- Si(100)-(2×1), with one OH and one H on each dimer, and every OH on the same side of the row, (dimethylamino)trimethylsilane adsorbed, 1.18 nm² cell: transition-state theory on optB88-vdW//r2SCAN+rVV10 (remark: not checked against measurements) activation energy for molecular desorption from the Arrhenius equation at 250 °C 0.87 eV, 150 °C rate constant for desorption as the intact molecule, as log10(k/s⁻¹) 7.5, 250 °C rate constant for desorption as the intact molecule, as log10(k/s⁻¹) 9.5, 350 °C rate constant for desorption as the intact molecule, as log10(k/s⁻¹) 10.8, 450 °C rate constant for desorption as the intact molecule, as log10(k/s⁻¹) 11.8
- a-HfO₂ (6.7 OH/nm²), MoO2Cl2 adsorbed on a full inhibitor layer of acetylacetone (enol) (bound by Hacac + OH* → C5H7O2* + H2O; 3.3 per nm²), cell footprint 1.19 nm²: transition-state theory on HSE06-D3(BJ)//r2SCAN+rVV10 (remark: not checked against measurements; one patch of a glass that a learned potential made; with estimated vibrations) activation energy for molecular desorption from the Arrhenius equation at 400 °C 0.64 eV, 250 °C rate constant for desorption as the intact molecule, as log10(k/s⁻¹) 10.2, 400 °C rate constant for desorption as the intact molecule, as log10(k/s⁻¹) 11.6, 550 °C rate constant for desorption as the intact molecule, as log10(k/s⁻¹) 12.5
- a-TiO₂ (4.1 OH/nm²), tricarbonyl(trimethylenemethane)ruthenium adsorbed on a full inhibitor layer of butanethiol (bound by BuSH + OH* → C4H9S* + H2O; 2.7 per nm²), less one molecule per cell,, cell footprint 1.46 nm²: transition-state theory on ωB97M-V//r2SCAN+rVV10 (remark: not checked against measurements; one patch of a glass that a learned potential made; with estimated vibrations) activation energy for molecular desorption from the Arrhenius equation at 250 °C 0.56 eV, 150 °C rate constant for desorption as the intact molecule, as log10(k/s⁻¹) 10.8, 250 °C rate constant for desorption as the intact molecule, as log10(k/s⁻¹) 12.1, 350 °C rate constant for desorption as the intact molecule, as log10(k/s⁻¹) 13.0
- clean (001) surface of C54-TiSi₂, MoO2Cl2 adsorbed on a full inhibitor layer of pyridine (bound by pyridine → C5H4N* + H*; 3.8 per nm²), cell footprint 1.57 nm²: transition-state theory on r2SCAN+rVV10 (remark: not checked against measurements; it binds more strongly between the inhibitors; the adsorbed precursor is ionized, so this holds only at about one per cell; the slab has a lower form; with estimated vibrations) activation energy for molecular desorption from the Arrhenius equation at 400 °C 1.21 eV, log10 A (s⁻¹), molecular desorption, 400 °C 16.4, 250 °C rate constant for desorption as the intact molecule, as log10(k/s⁻¹) 4.8, 400 °C rate constant for desorption as the intact molecule, as log10(k/s⁻¹) 7.4, 550 °C rate constant for desorption as the intact molecule, as log10(k/s⁻¹) 9.0
- methylated amorphous SiO₂ with 2.8 Si-CH₃/nm² and 1.4 OH/nm² (model of SiOCH), tricarbonyl(trimethylenemethane)ruthenium adsorbed on a full inhibitor layer of (dimethylamino)dimethyl(3,3,3-trifluoropropyl)silane (bound by SiMe2(C2H4CF3)(NMe2) + H* → SiC5H10F3* + C2H7N; 0.7 per nm²), cell footprint 1.45 nm²: transition-state theory on optB88-vdW//r2SCAN+rVV10 (remark: not checked against measurements; one patch of a glass that a learned potential made; the slab may have a lower form; with estimated vibrations) activation energy for molecular desorption from the Arrhenius equation at 250 °C 0.67 eV, 150 °C rate constant for desorption as the intact molecule, as log10(k/s⁻¹) 9.6, 250 °C rate constant for desorption as the intact molecule, as log10(k/s⁻¹) 11.1, 350 °C rate constant for desorption as the intact molecule, as log10(k/s⁻¹) 12.1
- clean molybdenum (110) surface, chlorotrimethylsilane adsorbed, cell footprint 1.12 nm²: transition-state theory on rev-vdW-DF2//r2SCAN+rVV10 (remark: this method missed its lab check on desorption) activation energy for molecular desorption from the Arrhenius equation at 250 °C 0.59 eV, 150 °C rate constant for desorption as the intact molecule, as log10(k/s⁻¹) 8.7, 250 °C rate constant for desorption as the intact molecule, as log10(k/s⁻¹) 10.0, 350 °C rate constant for desorption as the intact molecule, as log10(k/s⁻¹) 10.9, 450 °C rate constant for desorption as the intact molecule, as log10(k/s⁻¹) 11.6
- clean tungsten (110) surface, MoO2Cl2 adsorbed on a full inhibitor layer of pyridine (bound by pyridine → C5H4N* + ½ H2; 4.7 per nm²), less one molecule per cell,, cell footprint 1.48 nm²: transition-state theory on optB88-vdW//r2SCAN+rVV10 (remark: not checked against measurements; it binds more strongly between the inhibitors; the adsorbed precursor has a lower state, perhaps behind a barrier; the inhibitors move aside, over an unknown barrier; with estimated vibrations) activation energy for molecular desorption from the Arrhenius equation at 400 °C 1.92 eV, 250 °C rate constant for desorption as the intact molecule, as log10(k/s⁻¹) -0.5, 400 °C rate constant for desorption as the intact molecule, as log10(k/s⁻¹) 3.6, 550 °C rate constant for desorption as the intact molecule, as log10(k/s⁻¹) 6.2
- amorphous Al2O3 with 7.2 OH per nm², MoCl5 adsorbed on a full inhibitor layer of pyrrole (bound by pyrrole + OH* → C4H4N* + H2O; 2.7 per nm²), less one molecule per cell,, 1.11 nm² cell: transition-state theory on optB88-vdW//r2SCAN+rVV10 (remark: not checked against measurements; one patch of a glass that a learned potential made; the slab has a lower form; with estimated vibrations) activation energy for molecular desorption from the Arrhenius equation at 400 °C 1.76 eV, 250 °C rate constant for desorption as the intact molecule, as log10(k/s⁻¹) 0.7, 400 °C rate constant for desorption as the intact molecule, as log10(k/s⁻¹) 4.5, 550 °C rate constant for desorption as the intact molecule, as log10(k/s⁻¹) 6.9
- clean cobalt (0001) surface, tricarbonyl(trimethylenemethane)ruthenium adsorbed on a full inhibitor layer of acetylacetone (enol) (bound by Hacac → C5H7O2* + ½ H2; 2.7 per nm²), less one molecule per cell,, cell footprint 1.47 nm²: transition-state theory on rev-vdW-DF2//r2SCAN+rVV10 (remark: not checked against measurements; the inhibitors move aside, over an unknown barrier; with estimated vibrations) activation energy for molecular desorption from the Arrhenius equation at 250 °C 2.21 eV, 150 °C rate constant for desorption as the intact molecule, as log10(k/s⁻¹) -8.1, 250 °C rate constant for desorption as the intact molecule, as log10(k/s⁻¹) -3.1, 350 °C rate constant for desorption as the intact molecule, as log10(k/s⁻¹) 0.3
- pristine (100) surface of TiN, GaCl3 adsorbed, cell footprint 1.16 nm²: transition-state theory on optB88-vdW//r2SCAN+rVV10 (remark: not checked against measurements; the adsorbed molecule has a nearly broken bond) activation energy for molecular desorption from the Arrhenius equation at 250 °C 3.45 eV, 150 °C rate constant for desorption as the intact molecule, as log10(k/s⁻¹) -25.0, 250 °C rate constant for desorption as the intact molecule, as log10(k/s⁻¹) -17.1, 350 °C rate constant for desorption as the intact molecule, as log10(k/s⁻¹) -11.8, 450 °C rate constant for desorption as the intact molecule, as log10(k/s⁻¹) -8.0
- clean ruthenium (0001) surface, triethylaluminium adsorbed on a full inhibitor layer of aniline (bound by aniline → C6H6N* + ½ H2; 1.9 per nm²), less one molecule per cell,, cell footprint 1.57 nm²: transition-state theory on r2SCAN+rVV10 (remark: not checked against measurements; with estimated vibrations) activation energy for molecular desorption from the Arrhenius equation at 250 °C 2.76 eV, log10 A (s⁻¹), molecular desorption, 250 °C 19.9, 150 °C rate constant for desorption as the intact molecule, as log10(k/s⁻¹) -13.0, 250 °C rate constant for desorption as the intact molecule, as log10(k/s⁻¹) -6.7, 350 °C rate constant for desorption as the intact molecule, as log10(k/s⁻¹) -2.4
- amorphous Ta2O5 with 4.7 OH per nm², tetrakis(dimethylamido)hafnium adsorbed on a full inhibitor layer of trimethoxy(propyl)silane (bound by Si(nPr)(OMe)3 + H* → SiC5H13O2* + CH4O; 1.6 per nm²), 1.27 nm² cell: transition-state theory on rev-vdW-DF2//r2SCAN+rVV10 (remark: not checked against measurements; one patch of a glass that a learned potential made; the slab has a lower form; with estimated vibrations) activation energy for molecular desorption from the Arrhenius equation at 250 °C 0.68 eV, 150 °C rate constant for desorption as the intact molecule, as log10(k/s⁻¹) 11.0, 250 °C rate constant for desorption as the intact molecule, as log10(k/s⁻¹) 12.6
- a-WO₃ with 4.1 OH/nm² (W native oxide model), tricarbonyl(trimethylenemethane)ruthenium adsorbed on a full inhibitor layer of trimethoxy(propyl)silane (bound by Si(nPr)(OMe)3 + H* → SiC5H13O2* + CH4O; 2.0 per nm²), less one molecule per cell,, cell footprint 1.46 nm²: transition-state theory on optB88-vdW//r2SCAN+rVV10 (remark: not checked against measurements; one patch of a glass that a learned potential made; with estimated vibrations) activation energy for molecular desorption from the Arrhenius equation at 250 °C 0.95 eV, 150 °C rate constant for desorption as the intact molecule, as log10(k/s⁻¹) 6.3, 250 °C rate constant for desorption as the intact molecule, as log10(k/s⁻¹) 8.4, 350 °C rate constant for desorption as the intact molecule, as log10(k/s⁻¹) 9.9
- NH₂/NH-terminated amorphous Si₃N₄ (4.3 NH₂/nm², 4.3 NH/nm²), TiI4 adsorbed, cell footprint 1.16 nm²: transition-state theory on ωB97M-V//r2SCAN+rVV10 (remark: not checked against measurements; one patch of a glass that a learned potential made; the slab has a lower form) activation energy for molecular desorption from the Arrhenius equation at 250 °C 1.40 eV, 150 °C rate constant for desorption as the intact molecule, as log10(k/s⁻¹) 1.1, 250 °C rate constant for desorption as the intact molecule, as log10(k/s⁻¹) 4.4, 350 °C rate constant for desorption as the intact molecule, as log10(k/s⁻¹) 6.5, 450 °C rate constant for desorption as the intact molecule, as log10(k/s⁻¹) 8.1
- clean copper (111) surface, MoCl5 adsorbed on a full inhibitor layer of butylphosphonic acid (bound by BuPO3H2 → PC4H10O3* + ½ H2; 5.4 per nm²), less one molecule per cell,, cell footprint 1.48 nm²: transition-state theory on rev-vdW-DF2//r2SCAN+rVV10 (remark: not checked against measurements; each molecule is taken to wait as the bound ion; the adsorbed precursor is ionized, so this holds only at about one per cell; the reference layer relaxed to a lower form; with estimated vibrations) activation energy for molecular desorption from the Arrhenius equation at 400 °C 0.77 eV, 250 °C rate constant for desorption as the intact molecule, as log10(k/s⁻¹) 9.4, 400 °C rate constant for desorption as the intact molecule, as log10(k/s⁻¹) 11.1, 550 °C rate constant for desorption as the intact molecule, as log10(k/s⁻¹) 12.1
- OH-terminated disordered RuO₂ layer on Ru(0001) at 3.8 OH/nm², modelling native ruthenium oxide, aniline adsorbed, cell footprint 1.57 nm²: transition-state theory on rev-vdW-DF2//r2SCAN+rVV10 (remark: not checked against measurements; its electronic state is in doubt; one patch of a glass that a learned potential made) activation energy for molecular desorption from the Arrhenius equation at 250 °C 1.39 eV, 150 °C rate constant for desorption as the intact molecule, as log10(k/s⁻¹) 1.8, 250 °C rate constant for desorption as the intact molecule, as log10(k/s⁻¹) 5.0, 350 °C rate constant for desorption as the intact molecule, as log10(k/s⁻¹) 7.1, 450 °C rate constant for desorption as the intact molecule, as log10(k/s⁻¹) 8.6